Computed values

When trigonal Cd5ZnSe3Te3 [P3m1] is calculated with r²SCAN, the mh* (harmonic average over directions) is 0.275 m_e.
When post-perovskite MgGeO3 [Cmcm] (at 2 GPa) is calculated with SCAN+rVV10, the mh* (harmonic average over directions) is 1.654 m_e.